Simulation summary

RuTi3 (Cmcm), (010) slab, t_film = 17.7 Å
functional: HSE12s
remark: doubtful: it includes the strain energy of another functional's geometry
specific surface energy: 2.11 J/m2